Computed values

With DFT (PBEsol), we obtain for the (100) facet of In2GaAlTe4 (indium gallium aluminum telluride) (C2) (17.6 Å thick film) an EA of 4.49 eV.

Calculations on the (0001) facet of Cs2CeCl6 (cesium cerium chloride) (P-3m1) (12.0 Å thick film) with r2SCAN meta-GGA yield an EA of 5.33 eV.